Simulation summary

With rev-vdW-DF2//r²SCAN+rVV10, we obtain for the removal of one surface atom as SiI4(g) on H-capped Si(100)-(2×1) dimer surface, one H per dimer atom, after I substitution of 5.1 H per square nanometre (cell area 1.18 nm²) (remark: not checked against measurements; an upper bound) a ΔE_removal at the most favorable site found, with any ligands drawn from the surface of 6.42 eV.

With r²SCAN+rVV10, we obtain for the removal of one surface atom as H2O(g) on F-capped α-cristobalite SiO₂ (101) facet (4.9 F per nm² before adsorption) loaded with 4.9 adsorbed HF per nm² (cell area 1.63 nm²) (remark: not checked against measurements; a rebuilt layer, which a real surface needn't reach; an upper bound) a ΔE_removal at the most favorable site found, with any ligands drawn from the surface of 0.37 eV.

Calculations on the removal of one surface atom as Cu(g) on bare Cu(110) following chlorine adsorption, 2.8 × 10¹⁴ cm⁻² Cl added (cell area 0.72 nm²) with rev-vdW-DF2//r²SCAN+rVV10 (remark: not checked against measurements; an upper bound) yield a ΔE_removal at the most favorable site found, with any ligands drawn from the surface of 3.92 eV.

Calculations on the removal of one surface atom as HfCl4(g) on rearranged configuration of clean monoclinic HfO₂(001) after Cl-for-O substitution (2.8 O nm⁻², 2 Cl per O) (cell area 1.05 nm²) with HSE06//r²SCAN+rVV10 (remark: not checked against measurements; a rebuilt layer, which a real surface needn't reach; an upper bound) yield a ΔE_removal at the most favorable site found, with any ligands drawn from the surface of 3.62 eV.

With RPBE//r²SCAN+rVV10, we obtain for the removal of one surface atom as AlO(g) on bare Al(110) following oxygen adsorption, 2.2 × 10¹⁴ cm⁻² O added (cell area 0.90 nm²) (remark: not checked against measurements; an upper bound) a ΔE_removal at the most favorable site found, with any ligands drawn from the surface of 4.50 eV.

With r²SCAN+rVV10, we obtain for the removal of one surface atom as ZnBr2(g) on originally adsorbate-free amorphous InGaZnO₄ following oxygen-to-bromine exchange (3.4 O removed per nm², 2 Br added per O removed) (cell area 1.16 nm²) (remark: not checked against measurements; a rebuilt layer, which a real surface needn't reach; an upper bound; one patch of a glass that a learned potential made) a ΔE_removal at the most favorable site found, with any ligands drawn from the surface of 2.74 eV.